[DFT (r2SCAN)] tetragonal Sc2Ru5SnB2 (P4/mbm): permittivity at 633 nm (ε1) = 4.7, permittivity at 633 nm (ε2) = 11